Rb3KPo2 (space group P-4m2) / r2SCAN with spin–orbit coupling / valence-band spin-splitting energy 3 meV / spin-splitting coefficient αVB 0.06 eV Å / magnitude of the conduction-band spin splitting 0.00 meV
Mn(NO3)2 (space group Pa-3) / r2SCAN+U / electron occupation of the 3d subshell per manganese atom 5.1 / Mn 3d-band center vs. VBM (occupied states) -2.33 eV / electron occupation of the 2p subshell per nitrogen atom 1.8 / N 2p-band center vs. VBM (occupied states) -8.60 eV / electron occupation of the 2p subshell per oxygen atom 4.5 / O 2p-band center vs. VBM (occupied states) -4.10 eV
C4H4ClN3 (space group Cmce) / r2SCAN+rVV10 / distance to the convex hull 263 meV per atom / cohesion energy 4.75 eV/atom / calculated density 1.73 g cm⁻³
Sc3IrPd2 (space group P4/mmm) / DFT-r2SCAN / unscreened Drude plasma frequency ħω_p 5.55 eV / lowest of the three principal unscreened plasma energies 5.10 eV / lowest plasmon energy 11.19 eV / plasmonic quality factor −ε1/ε2 at 633 nm 0.41 / solar absorptance at zero transmittance 40 % / visible light transmittance of a 10 nm film 46 %
Ca3Rh2 (space group R-3) / DFT-r2SCAN / unscreened Drude plasma frequency ħω_p 2.03 eV / lowest of the three principal unscreened plasma energies 1.91 eV / lowest plasmon energy 9.84 eV / plasmonic quality factor −ε1/ε2 at 633 nm 0.08 / solar absorptance at zero transmittance 46 % / visible light transmittance of a 10 nm film 33 %
ordered W0.5Mo0.5Ni7 (space group P4/mmm) / DFT-r2SCAN / calculated bandgap 0.00 eV
SrAg2SiF8 (space group P2/m) / DFT-r2SCAN / zz component of the Ag electric-field-gradient tensor in its principal axis system 10.8 ×10²¹ V/m² / electric field gradient asymmetry η at the silver nucleus 0.09 / zz component of the Sr electric-field-gradient tensor in its principal axis system 7.89 ×10²¹ V/m² / electric field gradient asymmetry η at the strontium nucleus 0.97 / magnitude of the Sr quadrupole coupling constant 58.2 MHz / highest Sr NQR frequency 8.92 MHz
ZrNbW6 (space group P4/mmm) / DFT-r2SCAN / cell volume per atom 16.6 Å³ per atom
Sc3TaIr4 (space group I4/mmm) / DFT-r2SCAN / average QTAIM charge of Sc 1.63 e / average QTAIM charge of Ta 1.55 e / average QTAIM charge of Ir -1.61 e
BaAgScTe2Se (space group Cmcm) / r2SCAN+rVV10 / B/G 1.79 / speed of sound (longitudinal) 3.69 km/s / shear wave velocity 2.09 km/s / average sound velocity 2.32 km/s / Debye temp. 227 K / minimum lattice thermal conductivity 0.47 W/(m·K)
Sr3Hf2O7 (space group Ccce) / DFT-HSE06 / calculated bandgap 5.69 eV
VMnAl2 (space group F-43m) / DFT-r2SCAN / 450 nm reflectance 43 % / 550 nm reflectance 47 % / 633 nm reflectance 55 % / 650 nm reflectance 57 %
BaNiIrO6 (space group P312) / r2SCAN+U / total magnetic moment per atom 0.00 μ_B/atom
LaGeSi (space group I-4m2) / DFT-r2SCAN / single-crystal elastic constant C11 104 GPa / single-crystal elastic constant C12 45.8 GPa / single-crystal elastic constant C13 70.3 GPa / single-crystal elastic constant C33 74.5 GPa / single-crystal elastic constant C44 20.4 GPa / single-crystal elastic constant C66 44.3 GPa
Ta2AlB6 (space group P6/mmm) / DFT-r2SCAN / magnitude of the Al quadrupole coupling constant 2.79 MHz / highest Al NQR frequency 0.838 MHz / zz component of the B electric-field-gradient tensor in its principal axis system 0.31 ×10²¹ V/m² / electric field gradient asymmetry η at the boron nucleus 0.98 / magnitude of the B quadrupole coupling constant 0.300 MHz / highest B NQR frequency 0.172 MHz
Ca2RhF8 (space group C2/m) / DFT-r2SCAN / magnetisation μ0M 0.079 T